| formula | space group | case | method | result |
|---|---|---|---|---|
| Al8 As1 P3 Sb4 | R3m | +2% uniaxial strain parallel to [11-20] | DFT (PBEsol) | energy relative to the unstrained structure 2.719 meV/atom; uniaxial tensile stress (negative in compression) 1.748 GPa |
| lead tin telluride (PbSn4Te5) | I4/mmm | (100) in-plane biaxial strain of +2% | DFT (PBEsol) | energy relative to the unstrained structure 6.938 meV/atom; half-trace of the in-plane stress tensor (compression negative) 1.705 GPa |
| ordered InSe0.5S0.5 | - | two-dimensional crystal, both in-plane lattice constants changed by +1.2% | PET-OMat-S (machine-learned potential) | energy relative to the unstrained structure 2.049 meV/atom; average in-plane stress σ_2D (+ tensile, − compressive) 0.771 N/m |
| cadmium mercury zinc telluride (CdHg2ZnTe4) | Pmm2 | +1.2% uniaxial strain parallel to [001] | rev-vdW-DF2 | energy relative to the unstrained structure 0.264 meV/atom; uniaxial tensile stress (negative in compression) 0.273 GPa |
| NbW2IrO8 | Cmmm | +2.25% shear strain between [100] and [010] | PET-OMAD-S (machine-learned potential) | energy relative to the unstrained structure 0.238 meV/atom; τ_shear 0.596 GPa |
| ordered Sn0.3Ge0.7 | R3m | (0001) biaxial strain, ε_∥ = +2.25%, ε_⊥ = 0 | PET-OMat-S (machine-learned potential) | energy relative to the unstrained structure 9.346 meV/atom; half-trace of the in-plane stress tensor (compression negative) 2.297 GPa |
| ordered Mg0.5Cd0.5S | R3m | (10-10) biaxial strain, ε_∥ = +3%, ε_⊥ = 0 | DFT (PBE) | energy relative to the unstrained structure 16.37 meV/atom; half-trace of the in-plane stress tensor (compression negative) 3.255 GPa |
| ordered ZnS0.875Te0.125 | P3m1 | +2.4% strain along [11-20], no Poisson relaxation | MACE-MPA-0 (machine-learned potential) | energy relative to the unstrained structure 3.690 meV/atom; uniaxial tensile stress (negative in compression) 2.274 GPa |
| ordered In0.5Al0.5Sb | R3m | [1-100], [0001] shear strain component = +6.75% | DFT (PBE) | energy relative to the unstrained structure 9.479 meV/atom; τ_shear 1.328 GPa |
| Bi2 Ge1 Te4 | - | two-dimensional crystal, both in-plane lattice constants changed by +1% | DFT (PBE) | energy relative to the unstrained structure 1.308 meV/atom; average in-plane stress σ_2D (+ tensile, − compressive) 0.953 N/m |
| Mg6 Se1 Te5 | P3m1 | [1-100], [0001] shear strain component = +3.6% | DFT (PBE) | energy relative to the unstrained structure 1.480 meV/atom; τ_shear 0.399 GPa |
| ordered In0.5Ga0.5Sb | P3m1 | -1% uniaxial strain parallel to [11-20] | PET-OMAD-S (machine-learned potential) | energy relative to the unstrained structure 0.544 meV/atom; uniaxial tensile stress (negative in compression) -0.565 GPa |